Relaxed structures from a DFT study of Mg at the Σ3 (111)[1-10] symmetric tilt grain boundary (coherent twin) in fcc Rh

They can include metastable forms and reference structures, such as a clean host or a free molecule. Learned potentials proposed many of the starting structures, and made any amorphous part.

A bicrystal and its third vector (MgRh143), relaxed in r2SCAN:
144
Lattice="8.0623 4.6548 0 -8.0623 4.6548 0 0 0 26.3341" pbc="T T T"
Rh -0.676 1.161 0.001
Rh 2.012 1.162 0.001
Rh -4.707 3.489 0.001
Rh -2.02 3.489 0.001
Rh 0.668 3.489 0.001
Rh 3.356 3.489 0.001
Rh 6.043 3.489 -0.002
Rh -3.363 5.816 -0.002
Rh -0.676 5.816 -0.002
Rh 2.012 5.816 0.001
Rh 4.699 5.816 0.001
Rh 0.668 8.144 0.001
Rh 0.669 0.385 2.199
Rh -3.363 2.712 2.199
Rh -0.676 2.712 2.199
Rh 2.011 2.714 2.199
Rh -4.709 5.039 2.201
Rh -2.019 5.041 2.199
Rh 0.67 5.039 2.201
Rh 3.354 5.04 2.199
Rh 6.043 5.042 2.201
Rh -3.362 7.367 2.199
Rh -0.677 7.367 2.199
Rh 2.012 7.368 2.199
Rh -2.02 1.94 4.392
Rh 0.668 1.937 4.386
Rh -6.054 4.262 4.392
Rh -3.365 4.264 4.382
Rh -0.674 4.264 4.382
Rh 2.014 4.262 4.392
Rh 4.7 4.265 4.382
Rh 7.386 4.265 4.382
Rh -4.708 6.59 4.382
Rh -2.02 6.591 4.388
Rh 0.668 6.59 4.382
Rh 3.355 6.592 4.386
Rh -0.675 1.155 6.585
Rh 2.015 1.165 6.585
Rh -4.702 3.489 6.585
Rh -2.02 3.478 6.568
Rh 0.662 3.489 6.585
Rh 3.346 3.493 6.568
Rh -3.363 5.816 6.581
Rh -0.677 5.816 6.581
Rh 2.007 5.819 6.585
Rh 4.697 5.81 6.585
Rh -2.02 8.142 6.581
Rh 0.676 8.148 6.568
Rh -3.361 2.71 8.781
Rh -0.679 2.71 8.781
Rh 2.01 2.715 8.781
Rh 4.69 2.717 8.763
Rh -7.392 5.038 8.781
Rh -4.698 5.045 8.791
Rh -2.02 5.03 8.763
Rh 0.658 5.045 8.791
Rh 3.352 5.038 8.781
Rh 6.042 5.029 8.791
Rh -0.668 7.371 8.763
Rh 2.012 7.37 8.781
Rh -2.02 1.936 10.971
Rh 0.667 1.936 10.968
Rh 3.351 1.937 10.97
Rh -6.052 4.263 10.971
Rh -3.365 4.26 10.97
Rh -0.676 4.26 10.97
Rh 2.011 4.263 10.971
Rh 4.696 4.266 10.97
Rh 7.388 4.266 10.97
Mg -2.02 6.591 10.983
Rh 0.67 6.591 10.97
Rh 3.355 6.591 10.968
Rh -0.677 1.16 13.17
Rh -4.709 3.488 13.17
Rh -2.021 3.495 13.162
Rh 0.667 3.488 13.17
Rh 3.361 3.484 13.162
Rh 6.042 3.502 13.186
Rh -6.052 5.814 13.17
Rh -3.377 5.807 13.186
Rh -0.664 5.807 13.186
Rh 2.011 5.814 13.17
Rh 4.699 5.815 13.17
Rh 0.661 8.139 13.162
Rh -2.02 1.936 15.37
Rh 0.667 1.936 15.37
Rh 3.352 1.939 15.375
Rh -6.052 4.263 15.37
Rh -3.363 4.26 15.375
Rh -0.677 4.26 15.375
Rh 2.011 4.263 15.37
Rh 4.695 4.264 15.375
Rh -2.02 6.591 15.353
Rh 0.67 6.594 15.375
Rh 3.355 6.591 15.371
Rh -0.673 8.919 15.375
Rh 0.667 0.385 17.556
Rh -3.364 2.712 17.556
Rh -0.676 2.712 17.556
Rh 2.011 2.712 17.556
Rh -4.707 5.04 17.56
Rh -2.02 5.041 17.556
Rh 0.667 5.04 17.56
Rh 3.355 5.039 17.556
Rh 6.042 5.039 17.56
Rh -3.363 7.366 17.556
Rh -0.677 7.366 17.556
Rh 2.011 7.367 17.556
Rh -0.676 1.161 19.753
Rh 2.011 1.161 19.753
Rh -4.707 3.488 19.753
Rh -2.02 3.488 19.753
Rh 0.667 3.488 19.753
Rh 3.355 3.488 19.753
Rh 6.043 3.488 19.753
Rh -3.363 5.816 19.753
Rh -0.676 5.815 19.753
Rh 2.011 5.816 19.753
Rh 4.699 5.815 19.753
Rh 0.668 8.143 19.753
Rh -2.02 1.937 21.949
Rh 0.668 1.937 21.947
Rh 3.356 1.937 21.95
Rh -6.051 4.264 21.948
Rh -3.363 4.264 21.95
Rh -0.676 4.264 21.95
Rh 2.012 4.264 21.948
Rh 4.699 4.264 21.95
Rh -2.02 6.592 21.947
Rh 0.668 6.592 21.95
Rh 3.355 6.591 21.947
Rh -0.676 8.919 21.95
Rh 0.668 0.386 24.135
Rh -3.363 2.713 24.135
Rh -0.675 2.713 24.135
Rh 2.012 2.713 24.135
Rh -4.706 5.04 24.135
Rh -2.019 5.041 24.135
Rh 0.668 5.04 24.135
Rh 3.356 5.04 24.135
Rh 6.043 5.04 24.135
Rh -3.362 7.367 24.135
Rh -0.676 7.367 24.135
Rh 2.012 7.367 24.135

A bicrystal and its third vector (MgRh59), relaxed in r2SCAN:
60
Lattice="4.0312 2.3274 -0.0001 -5.3749 4.6548 0.0001 -0.0006 -0.0002 26.3592" pbc="T T T"
Rh -0.669 1.165 -0.001
Rh -2.014 3.492 -0.001
Rh 0.673 3.492 -0.001
Rh -0.669 5.82 -0.001
Rh 0.671 0.388 2.2
Rh -0.671 2.716 2.198
Rh 2.018 2.716 2.2
Rh -2.014 5.045 2.2
Rh 0.673 5.044 2.198
Rh -2.016 1.945 4.387
Rh 0.672 1.939 4.378
Rh 3.356 1.938 4.394
Rh -3.36 4.268 4.378
Rh -0.668 4.264 4.387
Rh -0.668 1.162 6.582
Rh 2.024 1.169 6.573
Rh -2.021 3.48 6.574
Rh 0.66 3.493 6.573
Rh -0.673 5.823 6.583
Rh 0.686 0.397 8.777
Rh -0.675 2.703 8.791
Rh 2.004 2.722 8.769
Rh -2.016 5.03 8.769
Rh 0.659 5.048 8.792
Rh 0.674 1.934 10.98
Mg 3.357 1.94 10.992
Rh -2.033 1.964 10.982
Rh -0.66 4.242 10.982
Rh -3.364 4.273 10.98
Rh -0.675 1.179 13.201
Rh 1.996 1.153 13.19
Rh -2.021 3.5 13.182
Rh 0.676 3.483 13.182
Rh -0.661 5.809 13.201
Rh -2.022 1.94 15.396
Rh 0.671 1.942 15.4
Rh 3.357 1.939 15.368
Rh -3.359 4.267 15.4
Rh -0.675 4.262 15.396
Rh 0.669 0.387 17.579
Rh -0.674 2.714 17.579
Rh 2.015 2.713 17.577
Rh -2.018 5.044 17.577
Rh 0.67 5.042 17.579
Rh -0.673 1.162 19.776
Rh 2.014 1.163 19.773
Rh -2.017 3.49 19.773
Rh 0.67 3.49 19.774
Rh -0.674 5.818 19.776
Rh -2.015 1.94 21.97
Rh 0.672 1.939 21.972
Rh 3.358 1.939 21.971
Rh -3.359 4.267 21.972
Rh -0.672 4.267 21.97
Rh 0.673 0.389 24.158
Rh -0.671 2.717 24.157
Rh 2.016 2.716 24.158
Rh -2.015 5.043 24.158
Rh 0.673 5.043 24.157
Rh 2.017 1.165 26.353

A bicrystal and its third vector (MgRh35), relaxed in r2SCAN:
36
Lattice="4.0312 2.3274 0 -4.0312 2.3274 0.0001 -0.0002 0.0003 26.3772" pbc="T T T"
Rh -0.675 1.162 -0.002
Rh 2.012 1.165 -0.002
Rh -3.358 2.712 2.198
Rh -0.679 2.713 2.198
Rh 2.013 2.72 2.199
Rh -2.018 1.94 4.407
Rh 0.669 1.94 4.372
Rh 3.356 1.94 4.372
Rh -0.678 1.166 6.573
Rh -2.019 3.489 6.573
Rh 0.672 3.494 6.573
Rh 0.657 0.396 8.782
Rh -0.663 2.723 8.781
Rh 2.012 2.702 8.781
Mg -2.018 1.939 11.002
Rh 0.67 1.939 10.988
Rh 3.357 1.94 10.989
Rh -0.661 1.156 13.205
Rh 2.011 1.18 13.205
Rh 0.654 3.483 13.205
Rh -2.019 1.94 15.384
Rh 0.668 1.94 15.422
Rh 3.355 1.941 15.422
Rh 0.669 0.389 17.596
Rh -0.677 2.716 17.596
Rh 2.012 2.718 17.596
Rh -0.676 1.166 19.792
Rh 2.012 1.165 19.791
Rh 0.669 3.493 19.791
Rh -2.019 1.941 21.985
Rh 0.668 1.941 21.99
Rh 3.356 1.941 21.99
Rh 0.669 0.389 24.175
Rh -0.675 2.716 24.175
Rh 2.012 2.716 24.174
Rh 0.669 3.491 26.374
